| formula | space group | system | method | strain energy [meV atom⁻¹] | uniaxial tensile stress (negative in compression) [GPa] |
|---|---|---|---|---|---|
| Al₇Mo₆ | R-3m | -0.8% uniaxial strain along [11-20] | SevenNet-0 (machine-learned potential) | -0.086 | -0.692 |